Al3Sc [No. 221], L12 structure, in shear on (001) along [110], other stresses relaxed; r2SCAN; strain normal to the shear plane at 21% shear strain: 5.7 %
PdSi [No. 62], MnP-type structure, axes b < a < c, in shear on (001) along [010], other stresses relaxed; r2SCAN; strain normal to the shear plane at 1.4% shear strain: 0.0 %; strain normal to the shear plane at 3.5% shear strain: 0.1 %; strain normal to the shear plane at 7% shear strain: 0.6 %; strain normal to the shear plane at 10.5% shear strain: 2.1 %
Mo3Al [No. 223], Cr3Si-type structure, in shear on (011) along [100], other stresses relaxed; r2SCAN; strain normal to the shear plane at 21% shear strain: 0.8 %; strain normal to the shear plane at 24.5% shear strain: 1.1 %; strain normal to the shear plane at 28% shear strain: 1.4 %; strain normal to the shear plane at 31.5% shear strain: 1.9 %; strain normal to the shear plane at 35% shear strain: 2.4 %
CoSi2 [No. 225], fluorite-type structure, under a constant hydrostatic tension of 2 GPa, in shear on (001) along [110], other stresses relaxed, stress and strain counted from the hydrostatic state; r2SCAN (remark: past the first instability in r2SCAN); strain normal to the shear plane at 14% shear strain: -1.4 %
BAs [No. 216], in biaxial tension in (111), equal strains in the plane, free along its normal; r2SCAN; ε_⊥ at biaxial strain ε_∥ = 0.8%: -0.2 %; ε_⊥ at biaxial strain ε_∥ = 2%: -0.4 %; ε_⊥ at biaxial strain ε_∥ = 4%: -0.7 %; ε_⊥ at biaxial strain ε_∥ = 6%: -1.1 %; ε_⊥ at biaxial strain ε_∥ = 8%: -1.4 %; ε_⊥ at biaxial strain ε_∥ = 10%: -1.7 %
ZrN [No. 225], in shear on (110) along [001], other stresses relaxed; r2SCAN (remark: past the first instability in r2SCAN); strain normal to the shear plane at 35% shear strain: -1.5 %; strain normal to the shear plane at 38.5% shear strain: -2.0 %; strain normal to the shear plane at 42% shear strain: -2.7 %; strain normal to the shear plane at 43.8% shear strain: -3.1 %
TiO2 [No. 141], anatase structure, in shear on (010) along [100], other stresses relaxed; r2SCAN (remark: past the first instability in r2SCAN); strain normal to the shear plane at 38.5% shear strain: 0.8 %; strain normal to the shear plane at 42% shear strain: 1.6 %
MoS2 [No. 194], 2H polytype, in shear on (0001) along [2-1-10], other stresses relaxed; r2SCAN+rVV10; strain normal to the shear plane at 8.8% shear strain: 1.2 %; strain normal to the shear plane at 10.5% shear strain: 1.5 %